Simulation summary

Compound  Symmetry  Case  Method  Remark  Electron work function [eV]
SbSe2  R-3m  sheet, 2 layers  r2SCAN-L  doubtful: the result may have an error that comes from the set-up or the analysis  5.3
MgPdAu6 (100) surface  I4/mmm  film thickness 8.0 Å  r²SCAN  -  4.7
Zr3NbCu2 (110) surface  P4/mmm  film thickness 9.3 Å  r²SCAN  -  3.9
Ca2Cu4SiGe  P-3m1  (10-10) surface, 3.5 Å film  optB88-vdW  doubtful  3.7
CaPtAl (10-10) surface  P-62m  film thickness 11.8 Å  vdW-DF-C09  -  2.1
Ba5Mg4Ga  -  (110)-oriented slab, thickness ≈ 9 Å, indexed as {110} in the underlying cubic cell, Ge substituted for the outermost Ga  HSEsol  -  2.6
Co4Ni (001) surface  Immm  film thickness 18.3 Å  HSE  -  4.1
Hf2RuAl3 (10-10) surface  P63/mmc  film thickness 13.6 Å  GGA-PBEsol  -  3.8
TiSe2  P63/mmc  atomically thin sheet, 3-layer stack  LDA+SOC  -  5.7
Rh5Ni4 (001) surface  I4/mmm  film thickness 7.3 Å  GGA-PBEsol  -  5.2
ScIrGa (10-10) surface  P-62m  film thickness 18.2 Å  r²SCAN  -  3.5
Fe2Pd6Cu (100) surface  Fmmm  film thickness 5.8 Å  r²SCAN  -  4.7
Pd3Au  I4/mmm  (100) surface, 5.9 Å film  HSE  -  5.2
FePt2 (001) surface  I41/amd  film thickness 17.2 Å  HISS  -  5.1
V4AgGaC2 (11-20) surface  P-6m2  film thickness 5.8 Å  WC  -  3.6
Nb7Mo (100) surface  I4/mmm  film thickness 6.9 Å  HSE  -  4.7